DFT results

Calculations on the reaction CCHCHCCHC* → CHCCHCHC* + C* on Rh(111) precovered with 4.0 CO per nm² (1.01 nm² cell) with r2SCAN+rVV10//rev-vdW-DF2 (remark: not checked against measurements; the slab's lower magnetic state isn't used) yield a reaction energy with each species adsorbed separately of 0.20 eV. With DD-r2SCAN, we obtain for C on O's site in hexagonal La2O3 (P-3m1) (in its lowest form at each charge) (remark: not checked against measurements) a relaxation volume for q = -2, E$_F$ at the VBM of 12.6 Å^3, a defect relaxation volume in charge state -2 at E$_F$ = E$_{CBM}$ of 11.7 Å^3, a strain derivative of the defect formation energy, dE_f/dε, for biaxial tension in the (001) plane, q = -2, E$_F$ at the VBM of -89 meV/% and a strain sensitivity of the charged-state formation energy at the VBM, q = -2, uniaxial tensile stress along [100], signed per unit tensile strain of -17 meV/%. With DD-r2SCAN, we obtain for aluminum-site silver in w-AlN (in its lowest form at each charge) (remark: not checked against measurements) a relaxation volume for q = -1, E$_F$ at the VBM of 9.7 Å^3, a defect relaxation volume in charge state -1 at E$_F$ = E$_{CBM}$ of 2.7 Å^3, a strain derivative of the defect formation energy, dE_f/dε, for biaxial tension in the (001) plane, q = -1, E$_F$ at the VBM of -353 meV/% and a strain sensitivity of the charged-state formation energy at the VBM, q = -1, uniaxial tensile stress along [100], signed per unit tensile strain of -126 meV/%. With PBE0-D3(BJ)//ωB97X-D3(BJ), we obtain for gaseous Zr(OMe)4(NH3) (name: amminetetramethoxozirconium) (remark: not checked against measurements) a vertical ionization energy of 8.66 eV and an adiabatic ionization energy (AIE) of 7.93 eV. Calculations on an O atom (of a hydroxyl; neighbours In at 2.19 Å (which has 5 O), In at 2.30 Å (6 O); H at 0.970 Å; 0.97 Å from the defect) at interstitial H (charge -1; as a hydroxyl; nearest metals In at 2.5 Å, In at 2.7 Å, Ga at 2.9 Å, In at 3.0 Å and Ga at 3.0 Å) in InGaZnO$_4$ in a low-density amorphous state at 5.53 g/cm³ with LAK on r2SCAN geometries (remark: such values missed their lab check; a learned potential made the glass; it may ionize in a larger cell; metals trap two of the electrons, and in HSE06 such forms are almost never as stable as charge +1; the sign means little, as η is near 1) yield a ¹⁷O NMR quadrupolar coupling parameter C_Q of -6.78 MHz and an asymmetry parameter η of the electric field gradient tensor of 0.79. With transition-state theory on r2SCAN+rVV10, we obtain for the reaction [C4H7O]* + MoCl5 → Cl* + [C4H7O]MoCl4* at a full inhibitor layer of butanal (bound by butanal → C4H7O* + ½ H2; 3.8 per nm²) on clean ruthenium (0001) surface (1.57 nm² cell, gas at 10 Pa) (remark: not checked against measurements; from a constrained structure, not a true saddle; the adsorbed precursor is ionized, so this holds only at about one per cell; the rate leaves out the wait in a deeper state, so may be far too fast; the top may be a constrained point on the way into the layer; with estimated vibrations) an activation energy for reaction out of the adsorbed state from the Arrhenius equation at 400 °C of 0.10 eV, a log10 of the pre-exponential factor for the reaction from the adsorbed state in s⁻¹ at 400 °C of 12.2 and a log10 of the rate constant from the adsorbed state in s⁻¹ at 400 °C of 11.5. With ωB97X-D3(BJ), we obtain for the gas-phase silylation Ru(CH3)Cp(CO)2 + SiH4 → Ru(SiH3)(CH3)(CO)2 + CpH a Ru-Si bond length in the first product (bond formed by the reaction) of 2.29 Å, a Mayer bond order between the newly bonded Ru and Si atoms in the first product of 1.05, a Hirshfeld charge q(Ru) in the first product of 0.33 e, a length of the new hydrogen–carbon bond in the second reaction product of 1.11 Å and a Mayer's bond order for the new hydrogen-carbon bond in the second-listed product of 0.92. With PBEsol on r2SCAN+rVV10 geometries, we obtain for a shorted capacitor of tetragonal (P4mm) KNbO3 (001) between Au(001) electrodes (17 cation planes thick, ending in KO, fcc Au strained to fit the film, abrupt single-domain model) (remark: the same calculation in r2SCAN+rVV10 missed its lab check; a band edge is near the Fermi level in r2SCAN+rVV10, so carriers may spill into the film; includes any change in the interface's bonding) a change in electron Schottky barrier height on polarization reversal (P away from minus toward the electrode) of 0.33 eV.